DFT results

crystal	system	theory	remark	result
vitreous La2Si2O7	one Ar atom, saddle point at a single cell's diffusion bottleneck, whose center is 1.72 Å from the closest atom of the guest-free glass, closest contact d(Ar–O) = 2.69 Å	r2SCAN+rVV10	a learned potential made the glass; bonds of the glass change; what the saddle joins is unconfirmed; the top is approximate, as no saddle converged	highest harmonic frequency of the guest (host atoms fixed) 250 cm^-1; harmonic wavenumber ν̃ of the 2nd highest guest mode in a rigid glass matrix 180 cm^-1
bare Si(100), with buckled dimers (p(2×2))	one impact of a neutral 35 eV Ar atom, incident along the normal, on a line that passes 1.79 Å from Si at the top and 0.84 Å from Si 1.4 Å below the top, slab at 0 K	r2SCAN meta-GGA	not checked against measurements; not converged with the k-mesh; one trajectory, not a mean	total-energy difference, final state (relaxed slab, departed species at rest) minus initial state (undisturbed slab, free projectile) 6.88 eV
neutral aqueous hydrolysis of Al(OH)F(H2O)–NHAl(OH)2(H2O) (a cluster mimicking AlN) at the Al–N bond	extra explicit H2O: 3, medium: pure water, reaction: hydrolysis	ωB97M-V/C-PCM//B3LYP-D4	this method missed its lab check; the change with temperature is unreliable; the metal has fewer neighbors than in many solids, so may react far more easily than its film; the metal may hold too few waters; ωB97M-V's barriers on metals are below measured ones; forms with a further bridge, which can be much lower, were left out	log10 of the Eyring rate constant per bond (s⁻¹) in pure water at 80 °C 5.4; log10 of the Eyring rate constant per bond (s⁻¹) in pure water at 160 °C 6.6
ferroelectric orthorhombic HfO2	Si_Hf-Zr_Hf pair, charge +1, spin 1/2, about C1 symmetry, nucleus: Hf with 7 O at 2.01 to 2.48 Å, 2.48 Å from the atom with the most spin	DD-PBE0 on HSE06 geometries	the electron may be partly the host's own; the isotropic part lacks core polarization	¹⁷⁷Hf Fermi contact hyperfine interaction -3.80 MHz; ¹⁷⁷Hf anisotropic hyperfine parameter b (A∥ = a + 2b) 0.14 MHz
bare tetragonal SrTiO3(001), TiO2-ended	ordered monolayer of the sulfonic acid C4H10O3S (R-SO3H → RSO3* + H*, R = butyl, H* on a surface anion), 3-molecule cell, 4.95 molecules/nm²	optB88-vdW on rev-vdW-DF2 geometries	not checked against measurements	reaction energy per molecule relative to the uncoated surface and gas-phase molecules (negative = favorable) -2.55 eV
4H-SiC	C_Si-Mg_Si pair, 4H polytype, charge +1, spin 3/2, on the hexagonal site of Si and the quasi-cubic site of Si, about Cs symmetry, nucleus: C with 3 Si at 1.85 to 1.86 Å and 1 Mg at 2.13 Å, 3.15 Å from the atom with the most spin, mean of 2 alike	HSE06 hybrid DFT	-	isotropic HFCC for ¹³C 14.1 MHz; b(¹³C) (where A∥ = a + 2b) 13.7 MHz; spin-up minus spin-down electron count in the atom's Voronoi cell 0.439 electrons; local s-channel spin population (PAW-sphere projection) 0.014 electrons; p-orbital spin population in the atom's PAW sphere 0.239 electrons
a-InGaZnO (In:Ga:Zn = 1:4:1)	O atom (bonded to 2 Ga and 1 Zn; 2.73 Å from the defect) at an O vacancy holding two H (charge 0; as two H on metals; the missing O was bonded to 3 Ga; nearest metals Ga at 2.1 Å, Ga at 2.3 Å, Ga at 2.9 Å, Zn at 3.0 Å and Ga at 3.2 Å)	r2SCAN meta-GGA	not checked against measurements; a learned potential made the glass; includes a lasting rearrangement of the glass; with the core hole its sign may differ	initial-state O 1s core-level shift (CLS) from the mean O binding energy in the defect-free film 0.07 eV; initial-state O 1s core-level binding energy shift relative to the same atom in the defect-free structure -0.29 eV
a-InGaZnO (In:Ga:Zn = 2:1:1)	Ga atom (bonded to 4 O and 1 H; to 5 O without the defect; 1.77 Å from the defect) at an O vacancy holding one H (charge +1; as H on metal; the missing O was bonded to 1 In, 2 Ga and 1 Zn; nearest metals Ga at 1.8 Å, Zn at 1.8 Å, In at 2.2 Å, Ga at 2.9 Å and In at 3.7 Å)	r2SCAN meta-GGA	not checked against measurements; a learned potential made the glass; without the cell's charged background, about 0.2 eV higher per unit of positive charge; with the core hole its sign may differ	initial-state Ga 1s core-level shift (CLS) from the mean Ga binding energy in the defect-free film 0.51 eV; initial-state Ga 1s core-level binding energy shift relative to the same atom in the defect-free structure 0.08 eV